When Sc<sub>3</sub>GaO<sub>6</sub> (space group R3) (at 4 GPa) is calculated with PET-OMat-S (machine-learned potential), the volume is 11.2 Å³/atom. We ran PBE on SnZrHfBa3O9 (space group Amm2) and found that its volume is 14.8 Å³/atom.